Simulation summary

hexagonal molybdenum phosphide [No. 187], vacancy-mediated migration of Ir, on P's site, paired with a vacancy of P by RPBE on r2SCAN geometries (remark: not checked against measurements; the host rearranges differently round the pair and the lone vacancy) → binding energy of the solute–vacancy pair (positive values mean binding) 0.48 eV
MoCl5* + SiCl3* → MoCl4* + SiCl4* on Si-terminated h-MoSi2(10-11) by harmonic transition-state theory on optB88-vdW//rev-vdW-DF2 (remark: the same calculation in rev-vdW-DF2 missed its lab check on barriers; the surface itself rearranges; further bonds break past the saddle) → log10 of the forward rate coefficient in s⁻¹ per surface site at 200 °C, for unit coverages of the reactants 3.0, log10 of the forward rate coefficient in s⁻¹ per surface site at 300 °C, for unit coverages of the reactants 4.8, log10 of the forward rate coefficient in s⁻¹ per surface site at 400 °C, for unit coverages of the reactants 6.0, lg(k_rev/s⁻¹) at 300 °C, site-normalised, unit coverages 5.2
isolated Ta adatom at a close-packed step edge of Al(100) by DFT (PBEsol) (remark: the same calculation in r2SCAN+rVV10 missed its lab check on barriers; the adatom is metastable, as it's lower once it enters or rearranges the surface; it may sink or react before it hops) → hopping activation energy along the base of the step 0.302 eV
gaseous CoCp(vtms)⁻, doublet, anion of: (cyclopentadienyl)(vinyltrimethylsilane)cobalt by ωB97X-D3(BJ) → Hirshfeld charge q(Co) 0.02 e, Hirshfeld charge on the Cp ligand -0.47 e, Hirshfeld charge on the vinyltrimethylsilane ligand -0.56 e, spin population (Hirshfeld) of the cobalt atom 1.12, Hirshfeld ρ_spin(Cp) 0.04, Hirshfeld spin population on the vinyltrimethylsilane ligand -0.16
amorphous In-Ga-Zn oxide (In:Ga:Zn = 5:1:3), In atom (bonded to 6 O; 3.67 Å from the defect) at an O vacancy (charge 0; the missing O was bonded to 1 In, 1 Ga and 1 Zn; nearest metals Ga at 1.4 Å, Zn at 1.6 Å, In at 2.1 Å, Zn at 3.3 Å and Zn at 3.4 Å) by HSE06 on r2SCAN geometries (remark: such values missed their lab check, which had only other elements; a learned potential made the glass) → ¹¹⁵In nuclear quadrupole coupling constant (C_Q) -142 MHz
hexagonal boron nitride, N on the B site (N_B), at the measured lattice, charge +1, spin 1/2, about D3h symmetry, nucleus: N with 3 N at 1.38 Å, part of the defect and with the most spin by hybrid DFT (HSE06) → p contribution to the site's PAW-sphere spin magnetisation 0.377 electrons
a (110) superlattice of rock-salt MgO and ZnO, 1 and 1 cation planes in turn, stress-free, space group P4/mmm, pseudocubic axes a ≤ b by DFT-LDA (remark: the same calculation in r2SCAN+rVV10 missed its lab check) → soft phonon frequency for polarization along a 189 cm-1, b-axis soft-mode frequency 189 cm-1, soft-mode frequency ωs in the c direction 259 cm-1, soft-mode fraction of the ionic dielectric constant along a 0.19, Δε_soft/ε_ion along b 0.19, soft-mode fraction of the ionic dielectric constant along c 0.52
cubic yttrium oxide [No. 206], Cl substitutional on O (Cl_O), net spin 1 μB at charge 0 and 2 μB at charge -1 by DFT (r2SCAN) → total mass-weighted distortion ΔQ (0/-1) 2.77 amu^½ Å, largest atom displacement on changing charge state, 0/-1 0.15 Å